Computed values

## a bilayer of α-In2Se3-type In2Te3 (fourfold side down) in AbBcA BcCaB stacking, sites lettered from the bottom, anions in capitals
rev-vdW-DF2 results
remark: not checked against measurements; rough, as the gap is nearly or fully closed; a layer's own planes slip at some shifts, so it may keep its form only by symmetry
electrostatic potential step (vacuum above minus below): -1383.4 mV
interlayer shear mode of rigid layers: 13.5 cm-1
interlayer breathing mode of rigid layers: 17.7 cm-1

## monoclinic HfO2 (No. 14), defect pair of substitutional Sc on the Hf site and substitutional Zr on the Hf site (Sc(Hf)–Zr(Hf)), charge 0, spin 1/2, about C1 symmetry, nucleus: Zr with 7 O at 2.02 to 2.28 Å, part of the defect, 3.77 Å from the atom with the most spin
r2SCAN on HSE06 geometries results
remark: the isotropic part lacks core polarization; in a test radical the isotropic part was over 25% off the all-electron value
axial ⁹¹Zr hyperfine coupling b (A∥ = a + 2b): -0.06 MHz

## monoclinic P21/c ZrO2 doped with 6.25% Sn on the cation sites, -2% biaxial strain relative to the polar phase's (001) plane, lowest-energy orientation for this phase, one Zr30Sn2O64 SQS cell
LDA results
remark: not checked against measurements
energy relative to the polar Pca21 film: -26.0 meV per formula unit

## protonolysis reaction MoF5I(g) + HI(g) → MoF4I2(g) + HF(g)
ωB97M-V//ωB97X-D3(BJ) results
remark: this method missed its lab check on activation energies
activation enthalpy at 298 K (from separated reactants, singlet path): 81.7 kJ/mol